DFT results

| Compound | Symmetry | System | Functional | Remark | Result |
|---|---|---|---|---|---|
| Li2GaO2F | P-3m1 | - | TASK | - | calculated band gap 6.60 eV |
| BaRhZn2 | R3m | - | PET-MAD-S 1.6 (machine-learned potential) | without LO-TO splitting | top zone-centre optical mode 206 cm^-1 |
| SiGe | P3m1 | under 4.5 GPa | B3LYP | - | mean atomic volume 21.0 Å3/atom |
| SrZn2P2 | P-3m1 | under 12 GPa | vdW-DF-C09 | - | mean atomic volume 17.8 Å3/atom |
| CoPdAs | F-43m | - | SOGGA | - | density of states within about 0.2 eV of the Fermi energy 0.806 states/eV per atom; avg. Fermi velocity vF 3.116 10⁵ m/s; isotropic shear modulus μ (Hill approximation) 21.19 GPa; E_VRH 61.22 GPa; C11 191.8 GPa; C12 181.4 GPa |
| NbWCN | Pmn21 | - | LAK | - | density of states within about 0.2 eV of the Fermi energy 0.099 states/eV per atom |
| Sr2N2Cl | C2/c | - | r2SCAN+rVV10 | - | formation energy per atom -1.45 eV/atom |
| Ti3ZrRu4 | Pmmm | keeping the Ti3NbRu4 lattice | r2SCAN+SOC | - | density of states within about 0.2 eV of the Fermi energy 0.253 states/eV per atom |